Relaxed structures from a DFT study of the etch step (*Ge)(*GeH)Ge(OH)2 + H2O(g) → (*Ge)Ge(OH)3 + *GeH2 (H2O breaking the Ge-Ge chain bond; once the site has reacted with 1 H2O) on Ge(110), with one H on each top Ge atom

They can include metastable forms, forms that only their symmetry keeps from distorting, and reference structures, such as a clean host or a free molecule. Many lattices were held, and may come from another functional. Learned potentials proposed many of the starting structures, and made any amorphous part.

A slab (60 Ge, 28 H and 3 O atoms), relaxed in r2SCAN+rVV10 with the first 24 atoms held:
91
Lattice="11.9997 0 0 0 11.3135 0 0 0 27.5" pbc="T T F"
H 2 0.518 6
H 6 0.518 6
H 10 0.518 6
H 0 3.724 6
H 4 3.724 6
H 8 3.724 6
H 2 6.175 6
H 6 6.175 6
H 10 6.175 6
H 0 9.381 6
H 4 9.381 6
H 8 9.381 6
Ge 2 1.414 7.253
Ge 6 1.414 7.253
Ge 10 1.414 7.253
Ge 0 2.828 7.253
Ge 4 2.828 7.253
Ge 8 2.828 7.253
Ge 2 7.071 7.253
Ge 6 7.071 7.253
Ge 10 7.071 7.253
Ge 0 8.485 7.253
Ge 4 8.485 7.253
Ge 8 8.485 7.253
Ge 2.01 0.005 9.229
Ge 4.004 4.233 9.249
Ge 7.989 4.236 9.233
Ge 11.992 4.238 9.231
Ge 1.996 5.642 9.228
Ge 5.996 5.659 9.239
Ge 9.993 5.656 9.234
Ge 0.015 9.914 9.225
Ge 4.005 9.905 9.241
Ge 7.991 9.906 9.236
Ge 9.998 11.304 9.232
Ge 6.002 0.016 9.271
Ge 1.999 1.398 11.235
Ge 9.988 1.393 11.231
Ge 8.003 2.828 11.231
Ge 11.986 2.804 11.211
Ge 1.995 7.048 11.218
Ge 5.987 7.081 11.228
Ge 10.019 7.141 11.176
Ge 0.022 8.516 11.218
Ge 3.977 8.474 11.227
Ge 7.986 8.507 11.239
Ge 5.995 1.392 11.328
Ge 4.003 2.809 11.251
Ge 8.113 4.381 13.108
Ge 9.964 -0.001 13.25
Ge 11.99 4.244 13.171
Ge 2.012 5.594 13.187
Ge 6.035 5.658 13.207
Ge 10.079 5.768 13.156
Ge 11.973 9.895 13.245
Ge 1.978 11.299 13.238
Ge 4.05 4.211 13.25
Ge 3.94 9.813 13.271
Ge 7.976 9.876 13.276
Ge 5.933 11.226 13.334
H 6.828 2.3 14.613
Ge 8.127 3.013 15.075
Ge 1.927 1.489 15.163
Ge 9.964 1.458 15.208
Ge 11.938 2.859 15.166
Ge 1.942 6.965 15.171
Ge 6.004 7.029 15.215
Ge 9.998 7.082 15.206
Ge 3.941 8.311 15.217
Ge 0.008 8.443 15.21
Ge 7.984 8.444 15.25
Ge 3.959 2.836 15.281
Ge 5.572 0.995 15.553
H 1.862 0.582 16.432
H 7.822 3.786 16.367
H 11.977 3.764 16.422
H 1.896 6.053 16.423
H 6.015 6.094 16.449
H 10.023 6.098 16.403
H 9.94 0.627 16.506
H 3.878 3.745 16.524
H 0.073 9.338 16.474
H 7.988 9.344 16.505
H 3.658 11.259 16.533
O 7.019 0.991 16.601
H 3.852 9.064 16.554
O 4.612 11.23 16.679
H 6.889 0.404 17.378
H 5.506 10.581 18.106
O 6.338 10.494 18.612
H 6.151 10.87 19.477

A slab (60 Ge, 28 H and 3 O atoms), relaxed in r2SCAN+rVV10 with the first 24 atoms held:
91
Lattice="11.9997 0 0 0 11.3135 0 0 0 27.5" pbc="T T F"
H 2 0.518 6
H 6 0.518 6
H 10 0.518 6
H 0 3.724 6
H 4 3.724 6
H 8 3.724 6
H 2 6.175 6
H 6 6.175 6
H 10 6.175 6
H 0 9.381 6
H 4 9.381 6
H 8 9.381 6
Ge 2 1.414 7.253
Ge 6 1.414 7.253
Ge 10 1.414 7.253
Ge 0 2.828 7.253
Ge 4 2.828 7.253
Ge 8 2.828 7.253
Ge 2 7.071 7.253
Ge 6 7.071 7.253
Ge 10 7.071 7.253
Ge 0 8.485 7.253
Ge 4 8.485 7.253
Ge 8 8.485 7.253
Ge 9.984 0.005 9.235
Ge 4.016 4.235 9.233
Ge 11.995 4.235 9.227
Ge 2 5.645 9.223
Ge 9.993 5.647 9.231
Ge 6.008 5.659 9.24
Ge 4.012 9.91 9.231
Ge 7.993 9.907 9.241
Ge 11.99 9.926 9.214
Ge 2.007 11.306 9.224
Ge 6.002 0.021 9.306
Ge 7.988 4.22 9.26
Ge 2.014 1.396 11.213
Ge 3.997 2.831 11.236
Ge 11.996 2.779 11.185
Ge 1.974 7.128 11.157
Ge 6.021 7.078 11.232
Ge 10.018 7.093 11.197
Ge 4.01 8.479 11.203
Ge 8.015 8.498 11.237
Ge 11.988 8.542 11.206
Ge 9.986 1.385 11.251
Ge 8 2.817 11.286
Ge 5.996 1.403 11.401
Ge 0.006 4.212 13.126
Ge 3.929 4.355 13.126
Ge 10.035 5.64 13.139
Ge 1.923 5.685 13.082
Ge 2.024 0.009 13.229
Ge 8.015 4.274 13.241
Ge 5.992 5.667 13.22
Ge 3.957 9.82 13.243
Ge 0.007 9.931 13.23
Ge 9.996 0.025 13.294
Ge 8.059 9.819 13.308
Ge 6.004 11.155 13.43
H 5.301 2.285 14.773
Ge 0.092 2.853 15.122
Ge 3.978 2.98 15.086
Ge 1.902 6.958 15.119
Ge 10.088 6.987 15.143
Ge 2.085 1.484 15.166
Ge 10.088 1.5 15.248
Ge 5.987 7.042 15.242
Ge 3.89 8.304 15.156
Ge 8.075 8.308 15.24
Ge 0.005 8.462 15.166
Ge 8.341 3.184 15.395
Ge 6.11 0.131 15.958
H 6.993 2.774 15.996
H 8.899 4.29 16.316
H 1.871 6.017 16.346
H 0.11 3.794 16.354
H 4.117 3.822 16.354
H 10.209 6.098 16.401
H 3.585 9.179 16.414
O 7.782 0.432 16.518
H 2.084 0.629 16.453
H 10.298 0.657 16.521
H 5.959 6.095 16.468
H 8.276 9.103 16.546
H 0.023 9.314 16.46
O 5.01 1.178 16.918
O 5.947 9.899 16.861
H 5.014 9.677 16.994
H 8.062 10.947 16.989
H 5.096 0.914 17.844

A slab (60 Ge, 28 H and 3 O atoms), relaxed in r2SCAN+rVV10 with the first 24 atoms held:
91
Lattice="11.9997 0 0 0 11.3135 0 0 0 27.5" pbc="T T F"
H 2 0.518 6
H 6 0.518 6
H 10 0.518 6
H 0 3.724 6
H 4 3.724 6
H 8 3.724 6
H 2 6.175 6
H 6 6.175 6
H 10 6.175 6
H 0 9.381 6
H 4 9.381 6
H 8 9.381 6
Ge 2 1.414 7.253
Ge 6 1.414 7.253
Ge 10 1.414 7.253
Ge 0 2.828 7.253
Ge 4 2.828 7.253
Ge 8 2.828 7.253
Ge 2 7.071 7.253
Ge 6 7.071 7.253
Ge 10 7.071 7.253
Ge 0 8.485 7.253
Ge 4 8.485 7.253
Ge 8 8.485 7.253
Ge 2.011 0.005 9.23
Ge 4.003 4.232 9.249
Ge 7.988 4.235 9.234
Ge 11.992 4.237 9.232
Ge 1.996 5.643 9.228
Ge 5.995 5.659 9.239
Ge 9.992 5.655 9.233
Ge 0.016 9.914 9.224
Ge 4.005 9.904 9.243
Ge 7.991 9.905 9.235
Ge 9.998 11.302 9.231
Ge 6.002 0.016 9.272
Ge 1.999 1.396 11.238
Ge 9.987 1.391 11.229
Ge 4.003 2.808 11.25
Ge 8.002 2.825 11.233
Ge 11.987 2.801 11.212
Ge 1.997 7.05 11.218
Ge 5.987 7.079 11.229
Ge 10.02 7.14 11.174
Ge 0.023 8.515 11.217
Ge 3.98 8.479 11.234
Ge 7.986 8.505 11.235
Ge 5.995 1.392 11.33
Ge 8.112 4.377 13.111
Ge 4.046 4.207 13.249
Ge 11.989 4.24 13.173
Ge 2.011 5.591 13.185
Ge 6.033 5.654 13.209
Ge 10.08 5.764 13.152
Ge 11.979 9.894 13.245
Ge 1.983 11.299 13.243
Ge 9.967 11.309 13.245
Ge 3.954 9.822 13.281
Ge 7.98 9.874 13.271
Ge 5.948 11.244 13.347
H 6.768 2.422 14.746
Ge 8.144 3.043 15.104
Ge 1.912 1.487 15.171
Ge 9.949 1.451 15.204
Ge 11.924 2.856 15.168
Ge 1.947 6.962 15.167
Ge 6.01 7.029 15.214
Ge 10.007 7.077 15.202
Ge 3.947 8.309 15.222
Ge 0.014 8.441 15.207
Ge 7.994 8.44 15.242
Ge 3.939 2.837 15.283
Ge 5.568 1.013 15.568
H 1.847 0.58 16.44
H 11.96 3.761 16.424
H 7.959 3.858 16.394
H 1.895 6.052 16.42
H 6.024 6.093 16.448
H 10.033 6.099 16.403
H 9.925 0.62 16.502
H 3.867 3.758 16.518
H 0.079 9.332 16.474
H 7.999 9.341 16.496
H 3.655 11.228 16.499
O 6.995 1.017 16.647
H 3.845 9.045 16.568
O 4.606 11.218 16.661
H 6.886 0.359 17.367
H 5.517 10.433 17.992
O 6.36 10.28 18.465
H 6.186 10.504 19.384

A slab (60 Ge, 28 H and 3 O atoms), relaxed in r2SCAN+rVV10 with the first 24 atoms held:
91
Lattice="11.9997 0 0 0 11.3135 0 0 0 27.5" pbc="T T F"
H 2 0.518 6
H 6 0.518 6
H 10 0.518 6
H 0 3.724 6
H 4 3.724 6
H 8 3.724 6
H 2 6.175 6
H 6 6.175 6
H 10 6.175 6
H 0 9.381 6
H 4 9.381 6
H 8 9.381 6
Ge 2 1.414 7.253
Ge 6 1.414 7.253
Ge 10 1.414 7.253
Ge 0 2.828 7.253
Ge 4 2.828 7.253
Ge 8 2.828 7.253
Ge 2 7.071 7.253
Ge 6 7.071 7.253
Ge 10 7.071 7.253
Ge 0 8.485 7.253
Ge 4 8.485 7.253
Ge 8 8.485 7.253
Ge 2.01 0.006 9.239
Ge 0 4.239 9.23
Ge 4.002 4.236 9.247
Ge 7.992 4.241 9.239
Ge 2 5.653 9.232
Ge 5.995 5.66 9.238
Ge 10 5.657 9.235
Ge 0.015 9.91 9.227
Ge 3.999 9.898 9.247
Ge 7.993 9.903 9.233
Ge 9.999 11.3 9.227
Ge 5.998 0.003 9.254
Ge 9.995 1.39 11.222
Ge 4 2.811 11.245
Ge 8.001 2.807 11.225
Ge 11.992 2.801 11.207
Ge 2 7.063 11.224
Ge 5.985 7.085 11.223
Ge 10.02 7.126 11.188
Ge 0.019 8.521 11.23
Ge 7.993 8.496 11.228
Ge 2.003 1.393 11.255
Ge 5.991 1.391 11.288
Ge 3.984 8.496 11.258
Ge 8.053 4.326 13.127
Ge 9.971 0.003 13.24
Ge 4.031 4.211 13.245
Ge 11.975 4.238 13.164
Ge 1.995 5.593 13.176
Ge 6.014 5.653 13.196
Ge 10.04 5.728 13.16
Ge 0.005 9.927 13.244
Ge 2.01 0.015 13.289
Ge 3.974 9.843 13.317
Ge 7.996 9.87 13.256
Ge 5.991 11.261 13.295
Ge 9.973 1.487 15.182
Ge 11.975 2.862 15.159
Ge 1.949 6.963 15.156
Ge 6.014 7.016 15.204
Ge 10.035 7.094 15.186
Ge 3.954 8.305 15.242
Ge 8.003 8.426 15.221
Ge 0.032 8.463 15.187
Ge 1.948 1.474 15.255
Ge 3.962 2.863 15.29
Ge 8.312 3.273 15.274
Ge 5.516 0.968 15.504
H 6.911 2.985 15.849
H 8.92 4.3 16.249
O 4.308 11.212 16.252
H 11.922 3.788 16.4
H 1.88 6.057 16.41
H 6.063 6.073 16.436
H 10.093 6.179 16.431
H 1.787 0.626 16.529
H 9.927 0.631 16.478
H 3.964 3.795 16.517
H 0.077 9.333 16.467
H 8.007 9.33 16.481
H 7.646 1.054 16.567
H 3.843 8.939 16.634
O 6.783 0.676 16.769
H 4.687 10.711 17.008
H 6.388 10.655 17.983
H 6.059 9.169 18.236
O 5.711 10.058 18.354

A slab (60 Ge, 28 H and 3 O atoms), relaxed in r2SCAN+rVV10 with the first 24 atoms held:
91
Lattice="11.9997 0 0 0 11.3135 0 0 0 27.5" pbc="T T F"
H 2 0.518 6
H 6 0.518 6
H 10 0.518 6
H 0 3.724 6
H 4 3.724 6
H 8 3.724 6
H 2 6.175 6
H 6 6.175 6
H 10 6.175 6
H 0 9.381 6
H 4 9.381 6
H 8 9.381 6
Ge 2 1.414 7.253
Ge 6 1.414 7.253
Ge 10 1.414 7.253
Ge 0 2.828 7.253
Ge 4 2.828 7.253
Ge 8 2.828 7.253
Ge 2 7.071 7.253
Ge 6 7.071 7.253
Ge 10 7.071 7.253
Ge 0 8.485 7.253
Ge 4 8.485 7.253
Ge 8 8.485 7.253
Ge 2.01 0.006 9.239
Ge 4.001 4.236 9.247
Ge 7.992 4.241 9.237
Ge 11.998 4.238 9.231
Ge 1.998 5.652 9.232
Ge 5.994 5.66 9.238
Ge 9.999 5.657 9.235
Ge 0.014 9.911 9.227
Ge 4 9.898 9.248
Ge 7.992 9.904 9.233
Ge 9.998 11.3 9.227
Ge 5.998 0.004 9.255
Ge 9.996 1.389 11.221
Ge 4.001 2.812 11.247
Ge 8.003 2.806 11.222
Ge 11.994 2.802 11.208
Ge 1.999 7.064 11.223
Ge 5.985 7.084 11.225
Ge 10.019 7.127 11.189
Ge 0.019 8.522 11.229
Ge 7.992 8.497 11.228
Ge 2.005 1.394 11.255
Ge 5.993 1.392 11.289
Ge 3.984 8.494 11.257
Ge 8.054 4.326 13.122
Ge 9.97 0.002 13.24
Ge 4.03 4.215 13.245
Ge 11.974 4.24 13.164
Ge 1.995 5.595 13.176
Ge 6.016 5.653 13.199
Ge 10.039 5.731 13.16
Ge 0.002 9.927 13.244
Ge 2.009 0.013 13.287
Ge 3.973 9.84 13.316
Ge 7.994 9.87 13.259
Ge 5.988 11.261 13.297
Ge 9.974 1.483 15.182
Ge 11.974 2.861 15.156
Ge 1.951 6.967 15.156
Ge 6.017 7.012 15.209
Ge 10.034 7.095 15.187
Ge 3.958 8.304 15.243
Ge 8.002 8.427 15.226
Ge 0.032 8.464 15.187
Ge 1.947 1.474 15.251
Ge 3.959 2.865 15.289
Ge 8.314 3.269 15.264
Ge 5.511 0.97 15.507
H 6.91 2.975 15.832
H 8.913 4.298 16.244
O 4.307 11.207 16.251
H 11.921 3.783 16.4
H 1.876 6.058 16.408
H 6.067 6.068 16.439
H 10.095 6.176 16.429
H 1.785 0.627 16.525
H 9.928 0.634 16.481
H 3.951 3.796 16.517
H 0.077 9.334 16.468
H 8.006 9.328 16.487
H 7.631 1.079 16.589
H 3.85 8.939 16.635
O 6.77 0.691 16.782
H 4.682 10.719 17.017
H 6.365 10.709 18.024
H 6.067 9.232 18.347
O 5.69 10.115 18.403

A slab (60 Ge, 28 H and 3 O atoms), relaxed in r2SCAN+rVV10 with the first 24 atoms held:
91
Lattice="11.9997 0 0 0 11.3135 0 0 0 27.5" pbc="T T F"
H 2 0.518 6
H 6 0.518 6
H 10 0.518 6
H 0 3.724 6
H 4 3.724 6
H 8 3.724 6
H 2 6.175 6
H 6 6.175 6
H 10 6.175 6
H 0 9.381 6
H 4 9.381 6
H 8 9.381 6
Ge 2 1.414 7.253
Ge 6 1.414 7.253
Ge 10 1.414 7.253
Ge 0 2.828 7.253
Ge 4 2.828 7.253
Ge 8 2.828 7.253
Ge 2 7.071 7.253
Ge 6 7.071 7.253
Ge 10 7.071 7.253
Ge 0 8.485 7.253
Ge 4 8.485 7.253
Ge 8 8.485 7.253
Ge 2.012 0.004 9.229
Ge 4.003 4.234 9.247
Ge 7.99 4.238 9.233
Ge 11.995 4.24 9.232
Ge 1.999 5.648 9.231
Ge 5.995 5.659 9.238
Ge 9.995 5.657 9.235
Ge 0.016 9.913 9.224
Ge 4.005 9.901 9.245
Ge 7.991 9.904 9.235
Ge 9.999 11.3 9.228
Ge 6.002 0.012 9.268
Ge 2.002 1.394 11.236
Ge 9.992 1.388 11.224
Ge 4.002 2.809 11.246
Ge 8.005 2.819 11.224
Ge 11.989 2.8 11.21
Ge 2.001 7.056 11.224
Ge 5.986 7.079 11.228
Ge 10.022 7.137 11.179
Ge 0.024 8.516 11.219
Ge 3.986 8.49 11.248
Ge 7.987 8.5 11.233
Ge 5.997 1.396 11.318
Ge 8.098 4.36 13.103
Ge 4.042 4.207 13.245
Ge 11.985 4.234 13.173
Ge 2.006 5.589 13.183
Ge 6.03 5.651 13.204
Ge 10.07 5.753 13.152
Ge 11.987 9.9 13.242
Ge 1.991 11.303 13.244
Ge 9.97 11.307 13.239
Ge 3.972 9.838 13.302
Ge 7.985 9.871 13.267
Ge 5.975 11.271 13.344
Ge 1.907 1.485 15.173
Ge 9.927 1.45 15.194
H 6.726 2.688 15.177
Ge 11.913 2.844 15.167
Ge 8.207 3.144 15.161
Ge 1.946 6.965 15.161
Ge 6.004 7.008 15.22
Ge 10.011 7.08 15.199
Ge 3.951 8.306 15.233
Ge 0.015 8.446 15.2
Ge 7.985 8.425 15.231
Ge 3.918 2.861 15.292
Ge 5.546 1.036 15.557
H 1.848 0.573 16.437
H 11.942 3.752 16.421
H 8.376 4.076 16.371
H 1.885 6.057 16.414
H 6.035 6.062 16.444
H 10.048 6.12 16.412
H 9.904 0.613 16.489
H 3.853 3.785 16.519
H 0.076 9.333 16.469
H 7.99 9.33 16.489
H 3.677 11.207 16.476
H 3.85 9.021 16.589
O 4.635 11.167 16.582
O 6.931 0.971 16.746
H 6.711 0.235 17.335
H 6.628 2.521 17.791
O 6.345 3.388 18.131
H 5.881 3.192 18.949

A slab (60 Ge, 28 H and 3 O atoms), relaxed in r2SCAN+rVV10 with the first 24 atoms held:
91
Lattice="11.9997 0 0 0 11.3135 0 0 0 27.5" pbc="T T F"
H 2 0.518 6
H 6 0.518 6
H 10 0.518 6
H 0 3.724 6
H 4 3.724 6
H 8 3.724 6
H 2 6.175 6
H 6 6.175 6
H 10 6.175 6
H 0 9.381 6
H 4 9.381 6
H 8 9.381 6
Ge 2 1.414 7.253
Ge 6 1.414 7.253
Ge 10 1.414 7.253
Ge 0 2.828 7.253
Ge 4 2.828 7.253
Ge 8 2.828 7.253
Ge 2 7.071 7.253
Ge 6 7.071 7.253
Ge 10 7.071 7.253
Ge 0 8.485 7.253
Ge 4 8.485 7.253
Ge 8 8.485 7.253
Ge 9.986 0.002 9.23
Ge -0.001 4.236 9.225
Ge 4.015 4.23 9.238
Ge 2.003 5.646 9.225
Ge 9.995 5.644 9.228
Ge 6.003 5.658 9.241
Ge 4.011 9.907 9.234
Ge 7.992 9.909 9.235
Ge 11.994 9.926 9.215
Ge 2.01 11.309 9.226
Ge 5.999 0.02 9.309
Ge 7.986 4.223 9.254
Ge 2.015 1.395 11.22
Ge 9.989 1.391 11.238
Ge 0.001 2.781 11.183
Ge 1.98 7.12 11.168
Ge 6.011 7.077 11.232
Ge 10.023 7.095 11.188
Ge 4.008 8.486 11.214
Ge 8.012 8.486 11.215
Ge 11.995 8.537 11.205
Ge 3.997 2.834 11.251
Ge 7.996 2.813 11.271
Ge 5.993 1.399 11.41
Ge 0.007 4.215 13.126
Ge 10.041 5.646 13.13
Ge 1.933 5.685 13.105
Ge 2.021 0.004 13.233
Ge 3.938 4.345 13.156
Ge 8.01 4.301 13.198
Ge 5.984 5.684 13.233
Ge 0.006 9.924 13.229
Ge 9.993 0.014 13.267
Ge 3.956 9.812 13.267
Ge 8.061 9.81 13.271
Ge 6.014 11.141 13.44
H 5.258 2.216 14.811
Ge 0.057 2.849 15.121
Ge 3.954 2.954 15.115
Ge 1.924 6.978 15.133
Ge 10.089 6.986 15.136
Ge 2.047 1.478 15.173
Ge 10.062 1.482 15.221
Ge 8.086 8.319 15.207
Ge 3.897 8.352 15.224
Ge 0.008 8.457 15.168
Ge 8.337 3.195 15.33
Ge 5.981 7.072 15.25
H 6.974 2.804 15.926
Ge 6.071 0.086 15.993
H 8.892 4.271 16.291
H 0.058 3.782 16.358
H 4.118 3.778 16.393
H 1.864 6.026 16.354
H 10.19 6.097 16.396
H 3.609 9.248 16.443
H 2.014 0.619 16.458
H 10.194 0.636 16.501
H 5.99 6.116 16.471
H 8.335 9.197 16.458
H 11.995 9.317 16.455
O 7.637 0.448 16.797
O 5.855 9.801 16.8
O 4.839 1.019 16.914
H 7.559 1.273 17.289
H 6.67 9.681 17.308
H 4.517 0.42 17.601

A slab (60 Ge, 28 H and 3 O atoms), relaxed in r2SCAN+rVV10 with the first 24 atoms held:
91
Lattice="11.9997 0 0 0 11.3135 0 0 0 27.5" pbc="T T F"
H 2 0.518 6
H 6 0.518 6
H 10 0.518 6
H 0 3.724 6
H 4 3.724 6
H 8 3.724 6
H 2 6.175 6
H 6 6.175 6
H 10 6.175 6
H 0 9.381 6
H 4 9.381 6
H 8 9.381 6
Ge 2 1.414 7.253
Ge 6 1.414 7.253
Ge 10 1.414 7.253
Ge 0 2.828 7.253
Ge 4 2.828 7.253
Ge 8 2.828 7.253
Ge 2 7.071 7.253
Ge 6 7.071 7.253
Ge 10 7.071 7.253
Ge 0 8.485 7.253
Ge 4 8.485 7.253
Ge 8 8.485 7.253
Ge 9.986 0.006 9.236
Ge 4.016 4.233 9.236
Ge 11.996 4.236 9.225
Ge 2 5.644 9.222
Ge 9.995 5.646 9.23
Ge 6.007 5.659 9.24
Ge 4.011 9.908 9.231
Ge 7.995 9.908 9.238
Ge 11.992 9.927 9.215
Ge 2.008 11.308 9.223
Ge 6.002 0.018 9.305
Ge 7.988 4.221 9.259
Ge 2.013 1.398 11.213
Ge 3.996 2.833 11.245
Ge 11.996 2.782 11.185
Ge 1.975 7.118 11.161
Ge 6.016 7.08 11.23
Ge 10.023 7.095 11.194
Ge 4.004 8.476 11.2
Ge 8.016 8.492 11.225
Ge 11.993 8.541 11.207
Ge 9.985 1.39 11.25
Ge 7.996 2.818 11.287
Ge 5.992 1.401 11.401
Ge 0.015 4.217 13.127
Ge 3.941 4.344 13.149
Ge 10.043 5.645 13.138
Ge 1.937 5.686 13.098
Ge 2.023 0.006 13.222
Ge 8.015 4.294 13.228
Ge 5.987 5.681 13.226
Ge 3.941 9.796 13.245
Ge 0.001 9.937 13.228
Ge 9.987 0.029 13.292
Ge 8.053 9.821 13.286
Ge 5.985 11.131 13.415
H 5.315 2.268 14.84
Ge 0.093 2.854 15.122
Ge 3.982 2.966 15.115
Ge 1.922 6.977 15.124
Ge 10.103 6.995 15.142
Ge 2.083 1.475 15.162
Ge 10.082 1.511 15.244
Ge 5.969 7.064 15.243
Ge 8.081 8.301 15.206
Ge 3.89 8.355 15.215
Ge 0.016 8.471 15.164
Ge 8.377 3.241 15.389
Ge 6.033 0.086 15.943
H 7.044 2.903 16.069
H 9.008 4.351 16.26
H 1.86 6.029 16.347
H 2.061 0.613 16.446
H 0.114 3.792 16.355
H 4.099 3.803 16.39
H 10.214 6.124 16.412
H 3.586 9.255 16.427
O 7.702 0.435 16.495
H 10.249 0.669 16.525
H 5.974 6.108 16.464
H 8.292 9.153 16.485
H 0.023 9.326 16.455
O 5.806 9.849 16.838
O 4.928 1.074 16.957
H 6.689 9.59 17.139
H 7.668 0.954 17.308
H 4.581 0.468 17.626
